formula & case & theory & remark & ¹¹⁵In C_Q [MHz] \\
\hline
amorphous InGaZnO4 of low density (5.53 g/cm³) & In atom (bonded to 4 O; 3.80 Å from the defect) at interstitial H (charge +1; as a hydroxyl; nearest metals Ga at 2.4 Å, Ga at 2.5 Å, In at 2.7 Å, Ga at 2.8 Å and In at 3.5 Å) & HSE06 on r2SCAN geometries & such values missed their lab check, which had only other elements; a learned potential made the glass & 149 \\